Computed values

PtBe$_5$ in F$\bar{4}$3m, +1.12% shear strain between [001] and [110]
functional: PBEsol
lowest zone-center optical phonon frequency (negative if imaginary): 276.7 cm⁻¹

high-temperature Ru$_2$Ge$_3$, -1.5% biaxial strain in the (001) plane
functional: r2SCAN
calculated lowest direct band-gap energy E$_{dir}$: 0.580 eV
experiment: unstrained Ru2Ge3 (tetragonal high-temperature phase, P-4c2): band gap = 0.34 eV (high-temperature phase, gap derived from resistivity, resistivity vs temperature)